[LAK on r2SCAN geometries] amorphous oxide with a metal composition of In:Ga:Zn = 1:3:2, O atom (bonded to 1 In and 2 Ga; 3.03 Å from the defect) at an O vacancy with one H 2.5 Å away (charge -1; as H on metal; the missing O was bonded to 2 In, 1 Ga and 1 Zn; the metals nearest to the vacant site are In at 1.8 Å, In at 1.9 Å, Ga at 2.3 Å, Zn at 2.5 Å and Zn at 3.7 Å) (remark: such values missed their lab check; a learned potential made the glass; metals trap two of the electrons, and in HSE06 such forms are almost never as stable as charge +1): ¹⁷O quadrupole coupling C_Q (eQV_zz/h) = 5.33 MHz
[rev-vdW-DF2//r2SCAN+rVV10] initially bare Pd(111), after adsorbing 7.6 O per nm², removal of one surface atom as PdO(g), 0.79 nm² cell (remark: not checked against measurements; a rebuilt layer, which a real surface needn't reach; an upper bound; its electronic state is in doubt; r2SCAN+rVV10's magnetism here may be an artefact): lowest-energy removal cost among the sites examined, any ligands taken off the surface = 4.73 eV
[r2SCAN on r2SCAN+rVV10 geometries] bare β-Si3N4(10-10), surface Si atom (bonded to 3 N, and to Cl of the adsorbate; 0.3 Å above the adsorbate-free surface's top heavy atom) beside intact adsorbed SiMe3Cl, coverage 0.76 per nm² (remark: at best metastable, as a reacted form is lower): ground-state QTAIM charge of Si = 3.04 e, q_Bader(Si) with the core hole (hole charge included) = 2.89 e
[ωB97X-D3(BJ)] intermediate of the gas-phase ligand exchange Sc(Me-amd)Cp2 + SiH2Cl2 → ScCp2Cl + SiH2ClN(C(CH3)(NCH3))(CH3), singlet, with both the old and the new bonds; Me-amd: N,N'-dimethylacetamidinate: Sc–N separation for the bond that undergoes scission in the reaction = 2.24 Å, MBO of the Sc–N bond that breaks in the reaction = 0.50, Si–Cl separation for the bond that undergoes scission in the reaction = 2.18 Å, MBO of the Si–Cl bond that breaks in the reaction = 0.80, Sc–Cl distance (bond formed in the reaction) = 2.63 Å, Mayer bond order for the scandium–chlorine bond established in the course of the reaction = 0.49
[PBEsol ΔSCF on r2SCAN+rVV10 geometries] clean monoclinic ZrO2(-111) slab, O atom (bonded to C; 5.3 Å above the adsorbate-free surface's top heavy atom) of intact adsorbed W(CO)6, coverage = 0.75/nm2 (remark: its lab check passed, but had no case like this): O 1s binding energy (referenced to the vacuum level of the adsorbate-free surface, calibrated to one measured line) = 537.74 eV, O 1s chemical shift referenced to the substrate's own O 1s line = 2.41 eV
[DFT (r2SCAN)] polar orthorhombic (Pca21) HfO2 with Gd on 6.25% of the cation sites and compensating vacancies on 1.56% of the O sites, (111) film at +2% biaxial strain, one quasi-random Hf30Gd2O63 cell, lowest unconstrained path found for polarization reversal in 32 formula units (remark: not checked against measurements): polarization reversal barrier = 34.7 meV per formula unit
[r2SCAN+rVV10//rev-vdW-DF2] IrO* dissociation to Ir* and O* on the Ir(100) surface (remark: the same calculation in rev-vdW-DF2 missed its lab check; a much lower path may exist): intrinsic activation energy of the surface step, from the adsorbed reactant = 1.69 eV
[one-shot HSE06 on r2SCAN+rVV10 orbitals and geometries] vacuum-separated Hf0.5Zr0.5O2 (001) slab containing 6 cation layers and constructed from the monoclinic structure (space group P21/c), Hf and Zr in alternate planes, 2×1 cell, bare, doped with 1 Ba for Hf and 1 O vacancy per 53 Å² cell, dopants in the second cation layer at the face with the lower vacuum level before doping (remark: not checked against measurements): solution energy per Ba, taking up rock-salt BaO and giving off monoclinic HfO2 = 0.441 eV per Ba
[r2SCAN+rVV10] one He atom on free-standing monolayer 1H-MoS2 with a vacancy of one Mo and all its six S neighbours, physisorbed: net spin magnetic moment μs = 6 μB
[DFT (r2SCAN)] amorphous In-Ga-O with In:Ga = 1:5, O atom (bonded to 3 Ga; 3.46 Å from the defect) at an O vacancy (charge +2; the missing O was bonded to 3 Ga; nearest metals Ga at 1.7 Å, Ga at 2.1 Å, Ga at 2.2 Å, Ga at 2.5 Å and Ga at 3.3 Å) (remark: not checked against measurements; a learned potential made the glass; without the cell's charged background, about 0.2 eV higher per unit of positive charge; with the core hole its sign may differ): initial-state O 1s core-level binding energy shift relative to the O average in the defect-free film = -0.03 eV, initial-state O 1s core-level binding energy shift relative to the same atom in the defect-free structure = -0.05 eV
[r2SCAN with HSE06 band edges] luzonite Ga0.75Al0.25As (P-43m, cubic), bismuth-for-aluminum substitution, alloy with ordered site occupancies, growth conditions best suited to forming the defect, μ_Bi − μ_Bi(elemental) = 0 eV, μ_Al − μ_Al(elemental) = -1.2 eV (remark: not checked against measurements): E_f(q = +2, EF = E_VBM) = 0.54 eV, E_f(q = +1, EF = E_VBM) = 0.90 eV, E_f(q = 0, EF = E_VBM) = 1.81 eV, E_f(q = -1, EF = E_VBM) = 3.94 eV, E_f(q = -2, EF = E_VBM) = 5.92 eV, defect formation energy at mid-gap = 1.74 eV
[LAK ΔSCF on r2SCAN geometries] amorphous In-Ga-O with In:Ga = 2:1, In atom (neighbours O at 2.13, 2.16, 2.19 and 2.20 Å; H at 1.83 Å; nearest metal Ga at 3.04 Å; 1.82 Å from the defect) at an O vacancy holding one H (charge -1; as H on metal; the missing O was bonded to 4 In; nearest metals In at 2.0 Å, In at 2.2 Å, In at 2.4 Å, In at 2.6 Å and Ga at 3.4 Å) (remark: not checked against measurements; a learned potential made the glass; it may ionize in a larger cell; metals trap two of the electrons, and in HSE06 such forms are almost never as stable as charge +1; includes a lasting rearrangement of the glass; without the cell's charged background, about 0.2 eV higher per unit of positive charge): XPS chemical shift ΔEb of the In 3d level relative to its mean in the defect-free film = 0.62 eV
[r2SCAN+rVV10] clean Cu2O(111), Ru atom (bonded to 10 C) of intact adsorbed Ru(EtCp)2, coverage = 0.81/nm2 (remark: another termination may be more stable; the surface is metastable, as it has a lower form): shortest Ru–C bond length = 2.16 Å, maximum Ru–C bond length = 2.20 Å, height relative to the topmost heavy atom of the surface before adsorption = 3.6 Å
[RPBE ΔSCF on r2SCAN+rVV10 geometries] Pt(111), with a quarter layer of O in fcc hollows (2×2), surface O atom (bonded to Pt, and to Ru of the adsorbate; 0.9 Å above the adsorbate-free surface's top heavy atom) beside the adsorbed product of the step RuCp2 → Ru(C5H5)* + C5H5*, coverage 0.94 per nm² (remark: its lab check passed, but had no case like this; the program warned about the relaxation's electronic state; the product may have lower forms): O 1s binding energy (referenced to the Fermi level, calibrated to one measured line) = 529.66 eV
[DFT (r2SCAN)] amorphous oxide with a metal composition of In:Ga:Zn = 3:1:1, In atom (bonded to 5 O; 3.33 Å from the defect) at an O vacancy holding two H (charge 0; as two H on metals; the missing O was bonded to 2 In and 1 Ga; nearest metals In at 1.8 Å, Ga at 2.0 Å, In at 2.9 Å, Zn at 3.1 Å and In at 3.3 Å) (remark: such values missed their lab check, which had only other elements; a learned potential made the glass; includes a lasting rearrangement of the glass): C_Q(¹¹⁵In) = -120 MHz, electric field gradient asymmetry parameter = 0.77
[r2SCAN+rVV10] vacuum-separated ZrO2 (111) slab containing 6 cation layers and constructed from the monoclinic structure (space group P21/c), 1 Zr of the outermost cation layer replaced by Sr, with 1 O vacancy, per 49 Å² cell, no adsorbates (remark: not checked against measurements; the k-mesh can miss a band edge): ionization energy (IE) on the side nearer the dopant atoms = 6.43 eV, far-side ionization potential (IP) = 6.78 eV, EA (surface nearest the dopants) = 2.53 eV, electron affinity of the far surface = 2.88 eV, calculated band gap (counting any surface states) = 3.9 eV
[BEEF-vdW on rev-vdW-DF2 geometries] bare α-Al2O3(0001), ordered monolayer of the phosphonic acid C6H2F5O3P (R-PO(OH)2 → RPO3H* + H*, R = pentafluorophenyl, H* on a surface anion) (remark: not checked against measurements; a small difference, which magnifies errors; at one density or more, protons moved, so the layer isn't quite the equation's product; at one density or more, includes a rearrangement of the surface): energy change per molecule added on taking the packing density from 2.04 to 2.56 per nm² (negative if energy is released) = -4.8 eV, energy change per molecule added on taking the packing density from 2.56 to 3.41 per nm² (negative if energy is released) = -2.0 eV
[rev-vdW-DF2] bond scission in HCOOH* to give HCO* and OH* on Rh(111) with a pre-existing PF3 adlayer of density 3.0 nm⁻², slab area 1.01 × 10⁻¹⁴ cm² per cell (remark: not checked against measurements): ΔE_rxn (species adsorbed separately) = 0.01 eV
[DFT (r2SCAN)] amorphous oxide with a metal composition of In:Ga:Zn = 3:1:2, O atom (bonded to 2 In, 1 Ga and 1 Zn; 2.51 Å from the defect) at an O vacancy holding two H (charge 0; as two H on metals; the missing O was bonded to 2 In, 1 Ga and 1 Zn; nearest metals In at 2.0 Å, In at 2.2 Å, Ga at 2.3 Å, Zn at 2.8 Å and Ga at 3.3 Å) (remark: such values missed their lab check; a learned potential made the glass; includes a lasting rearrangement of the glass): ¹⁷O quadrupole coupling C_Q (eQV_zz/h) = -1.96 MHz, electric field gradient asymmetry parameter = 0.52
[DFT (r2SCAN)] cerium-doped GeO2 in the rutile (P42/mnm) structure (Ce on 4.17% of Ge sites, 1.5×10²¹ Ce atoms per cm³), periodic array of neutral dopants, at the undoped r2SCAN lattice, a competing form, site symmetry mm2 (remark: not checked against measurements): energy relative to the preferred form with site symmetry mmm = 0.000 eV, mean Ce nearest-neighbour bond length = 2.140 Å, minimum nearest-neighbour distance of Ce = 2.104 Å, largest first-shell Ce–neighbor separation = 2.187 Å, off-site displacement of the cerium atom = 0.19 Å
[DFT (r2SCAN)] amorphous oxide with a metal composition of In:Ga:Zn = 1:3:6, H atom (neighbours Zn at 1.73 Å (which has 4 O), In at 2.03 Å (5 O); nearest O at 2.66 and 2.68 Å) at an O vacancy holding one H (charge 0; as H on metal; the missing O was bonded to 3 In and 1 Zn; nearest metals Zn at 2.3 Å, In at 2.3 Å, In at 2.3 Å, In at 2.6 Å and In at 3.0 Å) (remark: not checked against measurements; a learned potential made the glass; it may ionize in a larger cell; this form is never the stable one in HSE06): isotropic hyperfine constant A_iso of ¹H = 68.9 MHz, ¹H hyperfine coupling tensor principal component (smallest in magnitude) = 65.9 MHz, intermediate-magnitude principal value of the ¹H hyperfine tensor = 66.7 MHz, ¹H hyperfine interaction along the principal axis of strongest coupling = 74.0 MHz
[r2SCAN+rVV10] (001)-oriented polar orthorhombic Hf0.5Zr0.5O2 (space group Pca2_1) between short-circuited (110)-oriented molybdenum electrodes, 8 cation planes thick, ordered alloy, bcc Mo strained to fit the film, abrupt single-domain model, polarization counted from cubic fluorite, with Sr in place of all the outermost cations and 1 O removed for each outermost cation at its top interface, polarized away from the top interface, at the interface that the polarization points toward (remark: not checked against measurements; the film reconstructed here): areal density of O(film)–Mo(electrode) contacts = 11.4 per nm², minimum d(O–Mo) across the interface (film O, electrode Mo) = 2.09 Å, mean interfacial bond length between film O and electrode Mo = 2.17 Å, areal density of Hf(film)–Mo(electrode) contacts = 13.9 per nm², minimum d(Hf–Mo) across the interface (film Hf, electrode Mo) = 2.80 Å, mean interfacial bond length between film Hf and electrode Mo = 3.29 Å
[BEEF-vdW on rev-vdW-DF2 geometries] clean W(110), ordered monolayer of the thiol C11H25NS (R-SH → RS* + ½ H2, R = 11-aminoundecyl), 2-molecule cell, 4.04 molecules/nm² (remark: not checked against measurements): monolayer formation energy per molecule from the uncoated substrate and the vapor (negative values favorable) = -2.79 eV, work function Φ of the uncoated substrate = 5.07 eV
[collision-limit rate theory on PBE0-D3(BJ)//ωB97X-D3(BJ)] the gas-phase protolysis YCl3 + HI → YCl2I + HCl (remark: the same calculation in ωB97M-V missed its lab check on rates; no saddle was found, and the real rate may be far lower): log10 of an upper limit on the rate constant (cm³ molecule⁻¹ s⁻¹) at 100 °C in the high-pressure limit = -10.1, log10 of an upper limit on the rate constant (cm³ molecule⁻¹ s⁻¹) at 200 °C in the high-pressure limit = -9.9, log10 of an upper limit on the rate constant (cm³ molecule⁻¹ s⁻¹) at 300 °C in the high-pressure limit = -9.8, log10 of an upper limit on the rate constant (cm³ molecule⁻¹ s⁻¹) at 400 °C in the high-pressure limit = -9.8